Computed values

Calculations on ordered Mo0.5W2.5Ir2Ni in Cm (+2.4% equibiaxial strain in (001)) with HSE06 yield a density of states within about 0.4 eV of the Fermi level of 0.558 states/eV per atom.